Computed values

Calculations on the (100) surface of Ti2Te3 in C2/m (12.0 Å film) with MS-B86bl yield a mean density of states in a window of roughly ±0.2 eV centred on E_F of 0.625 states/eV per atom.
Calculations on TaV₂Ru (110) in F4̄3m (thickness t = 4.3 Å) with r2SCAN+SOC (remark: doubtful) yield a mean density of states in a window of roughly ±0.2 eV centred on E_F of 0.976 states/eV per atom.
Calculations on a (112̄0) thin film of IrCu₃Al₆ (thickness ~8 Å, Co replacing the outermost Al atoms) with DFT-LDA yield a mean density of states in a window of roughly ±0.2 eV centred on E_F of 0.824 states/eV per atom, a spin polarization near E_F of -45.87 % and a maximum local spin moment of 1.524 μB.
Calculations on a (110) film of Ta4WMo (about 9 Å thick, with Ti for the outermost W) with HSE06 hybrid DFT yield a mean density of states in a window of roughly ±0.2 eV centred on E_F of 0.774 states/eV per atom.
Calculations on Co₂Al₃ in R3̄m with r2SCAN meta-GGA yield a mean density of states in a window of roughly ±0.2 eV centred on E_F of 0.585 states/eV per atom, a spin polarization near E_F of -47.87 % and a maximum local spin moment of 1.089 μB.
With HSE06 hybrid DFT, we obtain for Ti₂CoGa (110) in P4/mmm (thickness t = 9.8 Å) a mean density of states in a window of roughly ±0.2 eV centred on E_F of 0.524 states/eV per atom.
With DFT (PBEsol), we obtain for YAu (100) in Cmcm (thickness t = 7.4 Å) a mean density of states in a window of roughly ±0.2 eV centred on E_F of 1.017 states/eV per atom.
Calculations on LaZnSi in I4₁md with optB86b-vdW yield a mean density of states in a window of roughly ±0.2 eV centred on E_F of 0.730 states/eV per atom.
With HSE06 hybrid DFT, we obtain for a (110) thin film of MnPt₂Al (thickness ~12 Å, Zn replacing the outermost Al atoms) a mean density of states in a window of roughly ±0.2 eV centred on E_F of 0.310 states/eV per atom, a spin polarization near E_F of -2.77 % and a maximum local spin moment of 4.543 μB.
Calculations on BaIr₂Sn₂ (100) in P4/nmm (thickness t = 9.1 Å) with DFT (PBEsol) yield a mean density of states in a window of roughly ±0.2 eV centred on E_F of 0.601 states/eV per atom.
With HSE06 hybrid DFT, we obtain for the (010) surface of IrCo5 in Cm (7.6 Å film) a mean density of states in a window of roughly ±0.2 eV centred on E_F of 0.269 states/eV per atom, a spin polarization near E_F of -22.94 % and a maximum local spin moment of 2.158 μB.
Calculations on LaAuSn in P6₃mc with r2SCAN meta-GGA yield a mean density of states in a window of roughly ±0.2 eV centred on E_F of 0.197 states/eV per atom.